Task: estimate the r2SCAN, for the best-conducting or the mean polarisation result for B2 FeCo [Pm-3m] (remark: above a zero of ε1 at 2.11 eV that is too damped to count).
Answer: lowest plasmon energy for the most conductive or the average polarisation 8.93 eV

Q: What does DFT (r2SCAN) give for Cu₅Ni₃ [Cmmm] (remark: the magnetic order is undecided)?
A: The site magnetic moment (max.) is 0.40 Bohr magnetons, the saturation magnetisation μ_0M_s is 0.00 T, the spin polarization ratio at the Fermi energy (absolute value) is 0.00 % and the ferromagnetic stabilization energy relative to the lowest competing magnetic order is -3 meV per magnetic atom.

Task: estimate the r2SCAN+rVV10 result for Au₃La₃Ni [Imm2].
Answer: volume 25.0 A^3/atom

Task: estimate the r2SCAN+rVV10 result for SrSn3Te4 [P4/mmm].
Answer: bulk elastic modulus 41 GPa

Task: estimate the DFT (r2SCAN) result for a (303̄1) slab of Ge₄Rh₆Zr [P6̄m2].
Answer: surface energy σ 1.73 J/m²

Q: What does r2SCAN's bands fitted to HSE06's (with spin-orbit coupling) give for As₃SbSi₂Zn₂ [C2]?
A: The SOC-included HSE06 gap of the input bands is 1.30 eV.

Q: What does DFT (r2SCAN) give for the (100) surface of La2IrCu [P21/m]?
A: The surface energy σ is 0.68 J/m².

Q: What does hybrid DFT (HSE06) give for CeLi₈O₆ [R3̄]?
A: The volume is 9.6 A^3/atom.

Q: What does hybrid DFT (HSE06) give for F₆LiOs [R3̄]?
A: The calculated smallest direct band-gap energy Eg,dir is 3.67 eV.

Task: estimate the DFT (r2SCAN) result for BaCo₄La₈ [I4/m].
Answer: average interband ε2 from 800 to 2500 nm 43.9, volume-normalized absorption cross-section of a small spherical particle in water, averaged over λ = 700–1350 nm 5.1 μm² per μm³ and volume-normalized absorption cross-section of a small spherical particle in water, averaged over λ = 400–700 nm 16.1 μm² per μm³

Task: estimate the r2SCAN+rVV10 result for the (311) surface of thiospinel CuIr2S4 [Fd-3m].
Answer: surface energy σ 1.24 J/m²

Task: estimate the hybrid DFT (HSE06) result for BiHoS₃ [Pnma] (temperature: 300).
Answer: component of the lattice thermal conductivity tensor along c at 300 K (DFT-HSE06, BTE) 1.33 W m⁻¹ K⁻¹

Task: estimate the DFT (r2SCAN) result for F₅PdRb₂ [P4/mmm].
Answer: volume 19.5 A^3/atom

Task: estimate the DFT (r2SCAN) result for Fe₆Ge₄Zr [R3̄m].
Answer: crystal density 7.92 g/cm³, formation energy with respect to competing phases 4 meV atom⁻¹, atomization energy per atom 4.69 eV/atom and total DOS at the Fermi energy 0.35 per eV per atom

Task: estimate the DFT (r2SCAN) result for chalcopyrite ZnSnP2 [I-42d].
Answer: ε∞ (r2SCAN) 10.47
When it is measured, the electronic permittivity is 8.08 (chalcopyrite, 300 K).

Task: estimate the DFT (r2SCAN) result for gamma-silicon nitride [Fd3̄m].
Answer: crystal density 4.03 g/cm³, formation energy with respect to competing phases 161 meV atom⁻¹ and atomization energy per atom 5.86 eV/atom
As measured, it has a density of 3.93 g/cm³ (γ, powder, X-ray density, X-ray diffraction). As measured, Si3N4 (α, P31c) has a cohesive energy of 3993.2 kJ/mol.